First-principles data

DFT-PBEsol predicts that defect chalcopyrite HgAl$_2$S$_4$ has a bulk modulus of 41 GPa. DFT-PBE gives Na4H3F [Pm-3m] a bulk modulus of 28 GPa. DFT-PBEsol predicts that CsCl-type IrAl has a bulk modulus of 249 GPa. As measured, SiC (phase not stated) at ambient pressure has a bulk modulus of 227 GPa. PET-OMAD-S (machine-learned potential) predicts that wurtzite SiC (external pressure of 6 GPa) has a bulk modulus of 239 GPa. DFT-PBEsol predicts that Ca$_3$BN$_3$ [#123] has a bulk modulus of 87 GPa. DFT-PBEsol gives BeZn$_2$S$_3$ [#156] a bulk modulus of 84 GPa. PET-OMAD-S (machine-learned potential) predicts that Al4As3Sb [P3m1] has a bulk modulus of 62 GPa. DFT-PBE predicts that rock-salt ScAs [Fm-3m] has a bulk modulus of 86 GPa. DFT-PBEsol predicts that half-Heusler LuNiSb has a bulk modulus of 108 GPa. DFT-PBEsol predicts that In$_3$P$_2$As [#156] has a bulk modulus of 63 GPa. DFT-PBEsol predicts that Al3PN2 [Cmc21] has a bulk modulus of 152 GPa. PET-OMAD-S (machine-learned potential) gives Al2PAs [I-42d] a bulk modulus of 76 GPa. PET-OMAD-S (machine-learned potential) predicts that VW$_3$ [#225] has a bulk modulus of 266 GPa. DFT-PBEsol predicts that Mg$_2$ZnO$_3$ [#139] has a bulk modulus of 168 GPa. DFT-PBEsol predicts that ordered FeSe$_{0.5}$S$_{1.5}$ [#6] has a bulk modulus of 162 GPa. DFT (LDA) gives Rb4I3F [Pm-3m] a bulk modulus of 16 GPa.